First-principles data

crystal	space group	functional	result
Nb<sub>4</sub>Pd<sub>9</sub>Pt<sub>3</sub>	Cm, no. 8	r²SCAN	density 12.90 g/cm³; mean distance to the nearest neighbour 2.752 Å; lattice constant a 9.736 Å; lattice constant b 9.146 Å; lattice constant c 7.368 Å; β of the conventional cell 131.3 °
Nb2Mn2Ni2AlGa	P-4m2	r²SCAN	density 8.044 g/cm³; mean distance to the nearest neighbour 2.574 Å; mean distance from Al to its 8 nearest neighbours 2.572 Å; mean distance from Ga to its 8 nearest neighbours 2.579 Å